First-principles data

At the r2SCAN+rVV10 level, W_2 adsorbed on O-for-N substituted TiN(111) (the next N layer fully replaced by O) (lowest in energy among the heaped or upright isomers) (remark: an idealized termination) shows a shortest W-W distance within the cluster of 2.26 Å, a shortest distance to a surface O atom of 1.99 Å, a net Bader charge on the cluster of 1.42 e, a net Hirshfeld spin moment on the cluster of 2.8 μB and an adhesion energy against the free cluster frozen in this shape (positive if bound) of 3.60 eV.
According to r2SCAN+rVV10, a 3-atom W cluster on Ru(0001), with a full layer of H in fcc hollows (lowest-energy isomer located, incl. any surface reaction) (remark: it reacts with the surface, and a lower structure may well be missing) has a shortest W-W distance within the cluster of 2.44 Å, a shortest distance to a surface H atom of 1.88 Å, a net Bader charge on the cluster of 2.63 e, a net Hirshfeld spin moment on the cluster of 0.0 μB and an adhesion energy against the free cluster frozen in this shape (positive if bound) of 13.18 eV.
At the r2SCAN+rVV10 level, a 5-atom W cluster on Si(111), with one CH3 on each top Si atom (lowest heaped or upright form) shows a shortest W-W distance within the cluster of 2.29 Å, a shortest distance to a surface H atom of 2.12 Å, a net Bader charge on the cluster of 0.18 e, a net Hirshfeld spin moment on the cluster of 1.8 μB and an adhesion energy against the free cluster frozen in this shape (positive if bound) of 1.34 eV.
According to r2SCAN+rVV10, a 6-atom tungsten nucleus on the surface of monolayer WSe2 (lowest-energy flat-lying configuration) has a shortest W-W distance within the cluster of 2.24 Å, a shortest distance to a surface Se atom of 2.50 Å, a net Bader charge on the cluster of 1.07 e, a net Hirshfeld spin moment on the cluster of 0.5 μB and an adhesion energy against the free cluster frozen in this shape (positive if bound) of 4.61 eV.
According to r2SCAN+rVV10, a 2-atom tungsten cluster supported on hydroxylated α-Al2O3(0001) bearing 15.3 bridging OH per square nanometre (lowest-energy flat-lying configuration) (remark: the flat form isn't level) has a shortest W-W distance within the cluster of 2.12 Å, a shortest distance to a surface O atom of 2.22 Å, a net Bader charge on the cluster of 0.07 e, a net Hirshfeld spin moment on the cluster of 0.1 μB and an adhesion energy against the free cluster frozen in this shape (positive if bound) of 1.57 eV.
At the DFT (PBEsol) level, W_2 on clean RuO2(110) (lowest-energy isomer located, incl. any surface reaction) (remark: it reacts with the surface, and a lower structure may well be missing; the slab's magnetism may be an artefact) shows a shortest W-W distance within the cluster of 2.84 Å, a shortest distance to a surface O atom of 1.81 Å, a net Bader charge on the cluster of 3.96 e, a net Hirshfeld spin moment on the cluster of 0.0 μB and an adhesion energy against the free cluster frozen in this shape (positive if bound) of 16.35 eV.
According to r2SCAN+rVV10, W_2 supported on single-layer h-BN (lowest-energy flat-lying configuration) (remark: the flat form isn't level) has a shortest W-W distance within the cluster of 2.12 Å, a shortest distance to a surface N atom of 2.41 Å, a net Bader charge on the cluster of 0.13 e, a net Hirshfeld spin moment on the cluster of 0.2 μB and an adhesion energy against the free cluster frozen in this shape (positive if bound) of 0.74 eV.
According to DFT (PBEsol), W_3/θ-TaN(0001)-Ta (clean surface, Ta-terminated) (lowest-energy flat-lying configuration) has a shortest W-W distance within the cluster of 2.38 Å, a shortest distance to a surface Ta atom of 2.44 Å, a net Bader charge on the cluster of -1.03 e, a net Hirshfeld spin moment on the cluster of 0.0 μB and an adhesion energy against the free cluster frozen in this shape (positive if bound) of 14.39 eV.
According to r2SCAN+rVV10, adsorbed W cluster of size n = 6 on Mo(110) (lowest-energy flat-lying configuration) has a shortest W-W distance within the cluster of 2.55 Å, a shortest distance to a surface Mo atom of 2.50 Å, a net Bader charge on the cluster of -0.85 e, a net Hirshfeld spin moment on the cluster of 0.0 μB and an adhesion energy against the free cluster frozen in this shape (positive if bound) of 25.05 eV.
According to r2SCAN+rVV10, a 5-atom tungsten nucleus on the surface of monolayer MoTe2 (lowest-energy flat-lying configuration) (remark: the program warned about an electronic state; the flat form isn't level) has a shortest W-W distance within the cluster of 2.22 Å, a shortest distance to a surface Te atom of 2.69 Å, a net Bader charge on the cluster of 0.95 e, a net Hirshfeld spin moment on the cluster of 0.4 μB and an adhesion energy against the free cluster frozen in this shape (positive if bound) of 4.52 eV.